compound	space group	system	theory	E(ε) − E(0) [meV per atom]	longitudinal stress in uniaxial tension (+) or compression (−) [GPa]
RbKCl2	P4/mmm	-2.4% uniaxial strain along [001]	PBE+SOC	2.435	-1.106